First-principles data

r2SCAN ΔSCF on r2SCAN+rVV10 geometries gives an I atom (in HfI3; bonded to Hf; one of 3 alike) of the adsorbed product of the step Si-H* + HfI4 → Si-HfI3* + HI on (2×1)-reconstructed Si(100) surface with each dimer atom capped by one H (coverage 0.85 per nm²) (remark: not checked against measurements; the product may have lower forms) a core-level I 3d5/2 binding-energy shift (relative to I bonded to Hf in gaseous HfI4) of -1.31 eV, an initial-state part of the I 3d5/2 shift (relative to I bonded to Hf in gaseous HfI4) of -0.02 eV and a final-state (screening) part of the I 3d5/2 shift (relative to I bonded to Hf in gaseous HfI4) of -1.29 eV.